Calculated properties

## SnPb3O4 (I4mm, No. 107), free-standing 2D crystal, layer number N = 1
rev-vdW-DF2 results
mean distance to the nearest neighbour: 2.272 Å
height between the outermost atoms: 2.487 Å
lattice constant a: 5.573 Å

## In4GaP4As (010) (Cm, No. 8), 6.2 Å thick layer
GGA-PBEsol results
mean distance to the nearest neighbour: 2.471 Å
distance between the film's outermost nuclei: 4.855 Å
shortest distance between two atoms: 2.320 Å